Computed values

## Mo (molybdenum), single bismuth impurity atom
r2SCAN results
E$_{sol}$(Bi_Mo): 2.30 eV
enthalpy of solution of Bi substituting for Mo at the solubility limit: 2.30 eV
Bi_Mo defect relaxation volume ΔV$_{rel}$: 6.8 Å3